Compound	Case	Functional	Remark	Result
a-InGaZnO (In:Ga:Zn = 3:2:1)	Ga atom (bonded to 4 O; 3.57 Å from the defect) at an O vacancy holding one H (charge +1; as H on metal; the missing O was bonded to 1 In, 1 Ga and 2 Zn; nearest metals In at 2.0 Å, Zn at 2.1 Å, Zn at 2.3 Å, Ga at 2.5 Å and In at 3.6 Å)	DFT (r2SCAN)	such values missed their lab check; a learned potential made the glass; includes a lasting rearrangement of the glass	quadrupole coupling C_Q of ⁷¹Ga 14.8 MHz; field-gradient asymmetry η 0.12
amorphous GaZnO_x (Ga/Zn = 2/1)	Ga atom (bonded to 4 O at 1.83 to 1.89 Å) (the higher in coupling of 2 such), sample 6, generated by quenching, no defect introduced	DFT (r2SCAN)	such values missed their lab check; a learned potential made the glass	quadrupole coupling C_Q of ⁷¹Ga 12.0 MHz; field-gradient asymmetry η 0.89
amorphous Ga-Zn oxide (Ga:Zn = 1:2)	Ga atom (bonded to 4 O at 1.83 to 1.86 Å) (the 3rd highest in coupling of 3 such), defect-free, quenched sample 4	DFT (r2SCAN)	such values missed their lab check; a learned potential made the glass	quadrupole coupling C_Q of ⁷¹Ga -7.8 MHz; field-gradient asymmetry η 0.80
a-InGaZnO (In:Ga:Zn = 1:4:1)	Ga atom (bonded to 4 O; 2.96 Å from the defect) at an O vacancy (charge +2; the missing O was bonded to 2 Ga and 1 Zn; nearest metals Ga at 1.6 Å, Ga at 2.4 Å, Zn at 2.7 Å, Ga at 3.0 Å and Ga at 3.5 Å)	LAK on r2SCAN geometries	such values missed their lab check; a learned potential made the glass; includes a lasting rearrangement of the glass	quadrupole coupling C_Q of ⁷¹Ga -12.1 MHz
amorphous InGaO_x (In/Ga = 2/1)	Ga atom (bonded to 4 O; to 5 O without the defect; 3.93 Å from the defect) at an O vacancy (charge +2; the missing O was bonded to 2 In and 1 Ga; nearest metals Ga at 1.9 Å, In at 2.5 Å, In at 2.8 Å, In at 3.2 Å and In at 3.6 Å)	LAK on r2SCAN geometries	such values missed their lab check; a learned potential made the glass; includes a lasting rearrangement of the glass	quadrupole coupling C_Q of ⁷¹Ga -14.0 MHz
amorphous GaZnO_x (Ga/Zn = 5/1)	Ga atom (bonded to 4 O; to 5 O without the defect; 2.26 Å from the defect) at an O vacancy holding two H (charge +2; as one H on metal and a hydroxyl; the missing O was bonded to 3 Ga; nearest metals Ga at 1.6 Å, Ga at 2.6 Å, Ga at 3.0 Å, Ga at 3.3 Å and Ga at 3.3 Å)	HSE06 on r2SCAN geometries	such values missed their lab check; a learned potential made the glass; the sign means little, as η is near 1	quadrupole coupling C_Q of ⁷¹Ga -24.6 MHz
a-InGaZnO (In:Ga:Zn = 2:3:1)	Ga atom (bonded to 4 O at 1.84 to 1.90 Å), sample 5, generated by quenching, no defect introduced	HSE06 on r2SCAN geometries	such values missed their lab check; a learned potential made the glass	quadrupole coupling C_Q of ⁷¹Ga -15.7 MHz
amorphous Ga2O3	Ga atom (bonded to 5 O at 1.89 to 2.02 Å) (the lower in coupling of 2 such), sample 5, generated by quenching, no defect introduced	DFT (r2SCAN)	such values missed their lab check; a learned potential made the glass	quadrupole coupling C_Q of ⁷¹Ga -8.1 MHz; field-gradient asymmetry η 0.14
amorphous Ga-Zn oxide (Ga:Zn = 1:1)	Ga atom (bonded to 4 O; 3.34 Å from the defect) at interstitial H (charge +1; as a hydroxyl; nearest metals Zn at 2.3 Å, Zn at 2.3 Å, Ga at 2.4 Å, Zn at 2.5 Å and Ga at 3.0 Å)	DFT (r2SCAN)	such values missed their lab check; a learned potential made the glass; the sign means little, as η is near 1	quadrupole coupling C_Q of ⁷¹Ga 20.1 MHz; field-gradient asymmetry η 0.91
amorphous InGaO_x (In/Ga = 1/5)	Ga atom (neighbours O at 1.81, 1.83, 1.86 and 1.87 Å; nearest metal Ga at 3.02 Å; 2.45 Å from the defect) at interstitial H (charge +1; as a hydroxyl; nearest metals Ga at 2.4 Å, Ga at 2.5 Å, Ga at 2.6 Å, Ga at 3.0 Å and Ga at 3.4 Å)	LAK on r2SCAN geometries	such values missed their lab check; a learned potential made the glass	quadrupole coupling C_Q of ⁷¹Ga 14.9 MHz; field-gradient asymmetry η 0.83
reduced-density amorphous InGaZnO4 (ρ = 5.53 g cm⁻³)	Ga atom (bonded to 4 O; 3.97 Å from the defect) at an O vacancy holding one H (charge -1; as H on metal; the missing O was bonded to 1 Ga and 2 Zn; nearest metals Zn at 1.2 Å, Zn at 1.8 Å, Ga at 1.9 Å, Zn at 3.3 Å and Ga at 3.8 Å)	LAK on r2SCAN geometries	such values missed their lab check; a learned potential made the glass; it may ionize in a larger cell; metals trap two of the electrons, and in HSE06 such forms are almost never as stable as charge +1	quadrupole coupling C_Q of ⁷¹Ga -16.1 MHz
amorphous InGaO_x (In/Ga = 1/2)	Ga atom (bonded to 4 O; 2.50 Å from the defect) at interstitial H (charge -1; as a hydroxyl; nearest metals Ga at 2.4 Å, Ga at 2.4 Å, Ga at 2.5 Å, In at 2.6 Å and Ga at 3.1 Å)	DFT (r2SCAN)	such values missed their lab check; a learned potential made the glass; metals trap two of the electrons, and in HSE06 such forms are almost never as stable as charge +1; includes a lasting rearrangement of the glass	quadrupole coupling C_Q of ⁷¹Ga 13.9 MHz; field-gradient asymmetry η 0.59
amorphous In-Ga-Zn oxide (In:Ga:Zn = 1:3:6)	Ga atom (bonded to 4 O; 3.57 Å from the defect) at an O vacancy holding one H (charge +1; as H on metal; the missing O was bonded to 2 Ga and 1 Zn; nearest metals Ga at 1.8 Å, Ga at 1.8 Å, Zn at 2.6 Å, Zn at 3.2 Å and Ga at 3.4 Å)	HSE06 on r2SCAN geometries	such values missed their lab check; a learned potential made the glass	quadrupole coupling C_Q of ⁷¹Ga 18.8 MHz
amorphous GaZnO_x (Ga/Zn = 1/5)	Ga atom (bonded to 4 O at 1.80 to 1.89 Å) (the higher in coupling of 2 such), sample 3, generated by quenching, no defect introduced	DFT (r2SCAN)	such values missed their lab check; a learned potential made the glass	quadrupole coupling C_Q of ⁷¹Ga 10.8 MHz; field-gradient asymmetry η 0.33
a-InGaZnO (In:Ga:Zn = 2:1:2)	Ga atom (bonded to 5 O; to 4 O without the defect; 3.36 Å from the defect) at an O vacancy holding two H (charge 0; as two H on metals; the missing O was bonded to 2 In and 1 Zn; nearest metals Zn at 2.0 Å, In at 2.1 Å, Zn at 2.9 Å, In at 3.1 Å and Zn at 3.4 Å)	DFT (r2SCAN)	such values missed their lab check; a learned potential made the glass; includes a lasting rearrangement of the glass	quadrupole coupling C_Q of ⁷¹Ga -12.9 MHz; field-gradient asymmetry η 0.79